First-principles data

Calculations on N3 Sc1 W1 (P2_1/m) with PBEsol (remark: without LO-TO splitting) yield a maximum zone-center phonon frequency (no LO-TO splitting) of 948 cm^-1.
Calculations on V2Cu3Pd3 (C222) with PBEsol+DMFT (remark: not the ground state) yield a largest long-lived d-shell local moment in the paramagnetic state of 1.888 Bohr magnetons, a maximum equal-time d-shell moment of 2.579 Bohr magnetons and a quasiparticle mass renormalisation of 2.881.
With r2SCAN+D3(BJ), we obtain for Ga3 In3 S1 Se5 (Cm) (+1.5% biaxial strain in the (001) plane) an E_strain of 2.076 meV atom⁻¹ and an average in-plane normal stress (+ tensile, − compressive) of 0.806 GPa.
Calculations on F6 Fe1 La1 (Fm-3m) (+1.6% biaxial strain in the (110) plane) with PBEsol yield a lowest optical phonon frequency at Γ (imaginary shown as negative) of 21.22 cm^-1.